Calculated properties

compound  system  method  remark  total Bader charge of the atoms that came from the gas (at the transition state) [e]
noncrystalline SiO₂ surface with 4.1 OH per 100 Å²  etch step (*O)3SiF + CHF3(g) → (*O)2SiF2 + *OCHF2 (CHF3 breaking the Si-O back bond), central Si with r(Si–F) = 1.58 Å and r(Si–O) = 1.60, 1.61, 1.63 Å before reaction, scissile bond 1.63 Å, A_cell = 1.45 nm²  r2SCAN+rVV10  one patch of a glass that a learned potential made; one site of one small amorphous model; the reference surface relaxed to a lower form; the saddle may be that of another motion; the surface is metastable, as it has a lower form; charges from the smooth valence density  0.01